We ran PBEsol on the (112̄0) Mn₂IrCoGe₂ surface [P6̄m2] (thickness t = 8.3 Å) and found that its density of states within about 0.2 eV of the Fermi level is 0.764 states/eV per atom, its spin polarisation near the Fermi level is -12.16 % and its largest spin moment on one atom is 2.948 μB.

When 1T-hafnium(IV) sulfide is calculated with LDA (VWN)+SOC, the computed smallest direct gap is 1.562 eV.

We ran PBEsol on a neutral P vacancy in BaPtP [P213] (24-atom cell) and found that its mean outward shift of the defect site's first shell of neighbours is 0.359 Å and its largest shift of a host atom is 0.364 Å.

When the point defect Ga_Ge in WMoGeSi₃ [Cm] (with 16.7% gallium) is calculated with LDA, the density of states within about 0.4 eV of the Fermi level is 0.198 states/eV per atom.

We ran HSE06 on a sheet of WMo2S6 [Cm] (2 layers) and found that its computed smallest direct gap is 1.706 eV.

We ran LDA on NaBiS₂ (sodium bismuth disulfide) [Fdd2] (remark: doubtful) and found that its volume is 22.6 Å³/atom.

When the (010) In₂AlP₂Sb surface [Imm2] (thickness t = 8.5 Å) is calculated with PW91, the electron affinity is 4.13 eV.

When a free-standing 2D crystal of ScBiSb₂Te₆ [Cm] (2 layers thick) is calculated with LDA (remark: doubtful), the ionization energy is 5.72 eV.

When Cs4SnGeI11Cl [Cm] is calculated with r2SCAN+D3(BJ)-ATM, the volume is 42.9 Å³/atom.

We ran PET-OMAD-S (machine-learned potential) on the (112̄0) facet of GaP (gallium monophosphide) [R3̄m] (thickness t = 7.8 Å) and found that its surface energy is 0.91 J/m2. In the lab, GaP (zinc-blende, F-43m) shows a surface energy of 1.9 J/m² ((110) face).

When a (001) slab of Fe (elemental iron) (ca. 7 Å thick, outermost iron exchanged for manganese) is calculated with RPBE, the density of states within about 0.2 eV of the Fermi level is 1.123 states/eV per atom, the spin polarisation near the Fermi level is 26.92 % and the largest spin moment on one atom is 3.549 μB.

We ran PBEsol on the neutral point defect V_Pt in cubic BaPtAs (relative to the pure elements, supercell of 24 atoms) and found that its defect formation energy is 1.44 eV.

When a free-standing 2D crystal of Bi₂Te₃ (dibismuth tritelluride) [R3̄m] (2 layers thick) is calculated with LDA, the electron affinity is 4.64 eV. As measured, Bi2Te3 (R-3m) has an electron affinity of 5.2 eV.

We ran LDA on the (010) facet of HfTiO₄ (hafnium titanate) [Pc] (thickness t = 4.9 Å) and found that its ionization energy is 8.09 eV.

We ran PBEsol on In2NAs [P3m1] and found that its lattice constant a is 3.878 Å and its lattice constant c is 19.56 Å.

We ran PBEsol on the (010) GaAlB₂N₄ surface [Cm] (thickness t = 7.1 Å) and found that its surface energy is 1.39 J/m2.

We ran LDA on As substituting for Se (site 3 of 3) in Hf2Se3Te [P3m1] (1 in 12) (remark: doubtful: it includes the strain energy of another functional's geometry) and found that its substitution energy is 1.76 eV.

When Br substituting for Cl in CsMgCl3 [P63/mmc] (1 in 18) is calculated with r2SCAN, the lattice constant a is 7.315 Å, the lattice constant c is 6.182 Å, the mean distance from the doped site to its 2 nearest neighbours is 2.665 Å and the change in volume per atom is 1.078 %.

We ran EAM (force field) on the (010) W₃Mo₂ surface [Fmmm] (thickness t = 6.7 Å) and found that its surface energy is 2.41 J/m2.

When the neutral point defect V_Zr in Zr₃Ti₂Si₃ [P6₃/mcm] (periodic cell with 32 atoms) is calculated with PBEsol, the density of states within about 0.4 eV of the Fermi level is 0.644 states/eV per atom.

When the point defect Ga_Sn (site 3 of 4) in Au₃Cu₅Sn₈ [P2/m] (with 12.5% gallium) is calculated with PBEsol, the density of states within about 0.4 eV of the Fermi level is 0.342 states/eV per atom.

We ran PBE+D3(BJ) on the neutral point defect V_I (site 1 of 4) in PbCdI₄ [P3m1] (periodic cell with 24 atoms) and found that its mean outward shift of the defect site's first shell of neighbours is -0.218 Å and its largest shift of a host atom is 0.291 Å.

When Bi substituting for W in a sheet of WSe2 (1 in 12) is calculated with PBEsol, the work function is 4.93 eV.

When the point defect Sb_Pb in PbSiC₂ [P4̄m2] (site fraction 1/8) is calculated with PET-OMat-S (machine-learned potential), the substitution energy is -0.90 eV.